First-principles data

Ga2Nb [Pnma] by r2SCAN => L* value 77, CIELAB red-green coordinate a* -1, CIELAB b* 3, chroma C* 3
Ga2Ir3S2 [R-3m] by r2SCAN => small-sphere absorption in water over the 400–700 nm range 13 μm²/μm³, small-sphere absorption in water over the 700–1350 nm range 3.1 μm²/μm³
FeSrF5 [P21/c] by r2SCAN+U => separation between the lowest conduction band and the next one of the same spin 0.00 eV, m_h* 19 m_e, density-of-states mass m_d* for holes 19 m_e, effective valence band density of states (300 K) 2.1e+21 cm⁻³, valence-band separation E_v1 − E_v2 within the VBM spin channel 0.01 eV
Ir4HfLa2Ge3 [P-4m2] by r2SCAN => ΔH_f -0.9 eV/atom